DFT results

1. PbO in No. 62, -2% equibiaxial strain in (100): r²SCAN+rVV10 (remark: doubtful) longest distance from Pb to its first shell of neighbours 2.390 Å
2. SnPb$_{5}$S$_{2}$Te$_{4}$ in No. 6, -3.6% equibiaxial strain in (100): r2SCAN longest distance from Pb to its first shell of neighbours 3.561 Å, strain normal to the (100) plane 5.088 %